Simulation summary

1. W2Tc3Al (P4/mmm): the Boltzmann equation for a metal (r²SCAN, scaled by Ziman's formula, with PBEsol's spin-orbit correction) electrical resistivity due to phonon scattering at 77 K in the Ziman approximation, using r2SCAN with any correction for spin-orbit interaction 2.60 micro-ohm cm
2. normal spinel zinc ferrite: DFT-r2SCAN crystallographic density D_x 5.36 g/cc, formation energy with respect to competing phases 30 meV/atom, E_coh 4.81 eV per atom [experiment: density = 5.21 g/cm³ (franklinite)]
3. Ca2InOsO6 (P21/c): DFT-HSE06 theoretical minimum direct energy gap 2.42 eV
4. Ho5BeS4 (I4/m), (3 1 0) surface plane: DFT-r2SCAN workfunction 2.94 eV